Calculated properties

formula & symmetry & theory & stiffness matrix element C$_{11}$ [GPa] & stiffness matrix element C$_{12}$ [GPa] & stiffness matrix element C$_{13}$ [GPa] & stiffness matrix element C$_{33}$ [GPa] & stiffness matrix element C$_{44}$ [GPa] \\
\hline
Ga$_{4}$Cu$_{6}$La & P$\bar{6}$m2 & DFT-r2SCAN & 166 & 103 & 66.1 & 190 & 50.2 \\